| crystal | space group | case | theory | remark | result | experiment |
|---|---|---|---|---|---|---|
| tetragonal NaPZn | No. 129 | +3% uniaxial strain along [001] | PBEsol | doubtful | mean clamped-ion dielectric constant 9.813 | - |
| daubréelite (iron chromium sulfide) | - | -1.5% biaxial strain in the (001) plane | PBE | not the ground state | mass density 3.902 g/cm^3; average nearest-neighbor distance 2.324 Å; shortest bond length from S to its first coordination sphere 2.293 Å; maximum distance from S to its first-shell neighbors 2.417 Å; out-of-plane strain normal to (001) 1.341 % | unstrained FeCr2S4 (daubréelite, Fd-3m): density 3.866 g/cm³ (X-ray density) |